DFT results

RbVO2(SeO4)·3H2O in P21 was studied in DFT-r2SCAN, where its m*h,b equals 26 m0 and its [101] hole mass equals 43 m0.
Within r2SCAN+rVV10, Sr2SeAt2 in P-3m1 is found to have a mh* (ab plane) of 1.2 m0 and an effective hole mass along the crystallographic c axis of 1.4 m0.
Within r2SCAN+rVV10, BaSr2Al2As4 in C2/m is found to have a valence-band hole effective mass at an angle of 9° to c of 0.30 m0, a m*h,b of 0.54 m0 and a mh at 9° to the (100) plane normal of 1.2 m0.
Within DFT-r2SCAN, KTm2Cu3Se5 in Cmcm is found to have a hole effective mass along the a axis of 0.29 m0, an effective hole mass along the crystallographic c axis of 1.0 m0 and a m*h,b of 3.4 m0.
argyrodite-type Ag7TaS6 in Pc was studied in DFT-r2SCAN, where its m*h,b equals 0.66 m0, its hole effective mass mh* at 4° from [100] equals 1.5 m0 and its hole effective mass at 4° from the normal to the ab plane equals 6.0 m0.
Within r2SCAN+rVV10, Tl4USe5 in I4/m is found to have a mh* (ab plane) of 5.0 m0 and an effective hole mass along the crystallographic c axis of 0.31 m0.
Within r2SCAN+U, Na2CdNiCl6 in R3 is found to have a mh* (ab plane) of 20 m0 and an effective hole mass along the crystallographic c axis of 24 m0.
W3Te4Se2 in P-6m2 was studied in r2SCAN+rVV10, where its mh* (ab plane) equals 0.52 m0 and its effective hole mass along the crystallographic c axis equals 14 m0.
Tl(NH3)2Br in C2/c was studied in r2SCAN+rVV10, where its m*h,b equals 1.9 m0, its valence-band hole effective mass at an angle of 5° to c equals 4.7 m0 and its mh at 5° to the (100) plane normal equals 15 m0.
Within DFT-r2SCAN, BaCaZnS3 in Cmcm is found to have a hole effective mass along the a axis of 0.98 m0, an effective hole mass along the crystallographic c axis of 1.0 m0 and a m*h,b of 1.8 m0.
Within DFT-r2SCAN, V2O5 in P-1 is found to have a hole effective mass at 15° from the b axis of 1.9 m0, a hole effective mass mh* at 25° from [100] of 5.3 m0 and a hole effective mass at 20° from the normal to the ab plane of 20 m0.
KZr(HPO4)(PO4) in P2/c was studied in DFT-r2SCAN, where its m*h,b equals 4.2 m0, its mh* at 16° from [10−1] equals 14 m0 and its mh* at 18° from [101] equals 35 m0.